Sn2Pt3S2Se8 [P-3m1] was studied in PBE+D3(BJ), where its energy of formation equals -0.39 eV per atom. orthorhombic BaTiO3 was studied in PBEsol, where its energy of formation equals -3.19 eV per atom. In the lab, BaTiO3 (P4mm) shows a formation enthalpy of -1659.8 kJ/mol (298 K). AlGaP2 [P4/mmm] was studied in PBE+D3, where its energy of formation equals -0.23 eV per atom. Within PBEsol, AlIn3P4 [P-43m] is found to have an energy of formation of -0.29 eV per atom. Within SevenNet-0+D3(BJ) (machine-learned potential), LiAgF2 [R-3m] is found to have an energy of formation of -1.95 eV per atom. hexagonal BN was studied in PET-OMAD-S (machine-learned potential) (remark: doubtful: it includes the strain energy of another functional's geometry), where its energy of formation equals -1.35 eV per atom. As measured, it has a formation enthalpy of -254.4 kJ/mol (hexagonal, 298 K). WTaS3Se [P3m1] was studied in r²SCAN+rVV10 (remark: doubtful: it includes the strain energy of another functional's geometry), where its energy of formation equals -0.98 eV per atom. GeCS4 [I-4] was studied in PBEsol, where its energy of formation equals 0.07 eV per atom.